crystal, method, remark, result
interface of β-(Al0.375Ga0.625)2O3 with β-Al0.75In0.25GaO3 on a (001) β-(Al0.375Ga0.625)2O3 substrate, a dielectric-dependent hybrid with spin–orbit coupling, -, conduction band lineup (β-Al0.75In0.25GaO3 measured from β-(Al0.375Ga0.625)2O3) -0.282 eV; theoretical band gap E_g of β-(Al0.375Ga0.625)2O3 5.937 eV; theoretical band gap E_g of β-Al0.75In0.25GaO3 5.610 eV
interface of Ba0.5Pb0.5SnO3 with SrSnO3 on a (001) SrSnO3 substrate, a dielectric-dependent hybrid with spin–orbit coupling, this method failed a lab check: barrier for electrons, conduction band lineup (SrSnO3 measured from Ba0.5Pb0.5SnO3) 0.547 eV
interface of CdS with ZnSTe (Te fraction 0.625) on a (001) InP substrate, HSE06 with spin–orbit coupling, -, conduction band lineup (ZnS0.375Te0.625 measured from CdS) 0.908 eV; valence band lineup (CdS measured from ZnS0.375Te0.625) -1.148 eV; theoretical band gap E_g of CdS 2.092 eV; theoretical band gap E_g of ZnS0.375Te0.625 1.851 eV
interface of AlGaAs (Al fraction 0.5625) with InAlP (In fraction 0.5625) on a (001) GaAs substrate, HSE06 with spin–orbit coupling, -, conduction band lineup (In0.5625Al0.4375P measured from Al0.5625Ga0.4375As) -0.130 eV; valence band lineup (Al0.5625Ga0.4375As measured from In0.5625Al0.4375P) 0.377 eV; theoretical band gap E_g of Al0.5625Ga0.4375As 1.956 eV; theoretical band gap E_g of In0.5625Al0.4375P 2.203 eV